Computed values

Task: estimate the LDA result for LiYRhP (F-43m).
Answer: mean electron effective mass 0.39 m_e

Task: estimate the LDA result for KBrCl2 (R-3m).
Answer: mean electron effective mass 0.86 m_e